compound  space group  functional  mean imaginary part of the interband dielectric function from 800 to 2500 nm
LaMgCdGe2  I-4m2  r²SCAN  23
Cu2NbGe  P4/mmm  r²SCAN  18
ScNi2Ge3  I4/mmm, no. 139  r²SCAN  30
Ag2AuZn2  Immm  r²SCAN  26
Zr4Bi2AsP  P-3m1, no. 164  r²SCAN  34
BaSrCa4  F-43m, no. 216  r²SCAN  38
Y2Ru5InSi2  P4/mbm, no. 127  r²SCAN  22
Ba2RhPtGa  P4/nmm, no. 129  r²SCAN  19
NbCoSi  Pnma  r²SCAN  37
ScPtSi  Pnma  r²SCAN  25
Sr2Cu6As3  P-62m  r²SCAN  11
CaMgNi2In4  Amm2, no. 38  r²SCAN  33
ErGa  Cmcm, no. 63  r²SCAN  24
PdPt3  Cmmm, no. 65  r²SCAN  52
Pd9Cu2Zn  P4/mmm, no. 123  r²SCAN  38
Pt2AuZn3  P4/mmm, no. 123  r²SCAN  33
MgRh2B2  Fddd  r²SCAN  26
TaPdPtCu  I-4m2, no. 119  r²SCAN  33
Sr2Ag4Sb3As  P-4m2, no. 115  r²SCAN+rVV10  16
LaCoIn2Te  P4/mmm, no. 123  r²SCAN+rVV10  7.9
Hf4IrCu  P4/mmm, no. 123  r²SCAN  44
Pd3Sb  Pmmn, no. 59  r²SCAN  32
Mg3Ni4P4  Immm, no. 71  r²SCAN  15
LaRuIrB2  I-4m2, no. 119  r²SCAN  18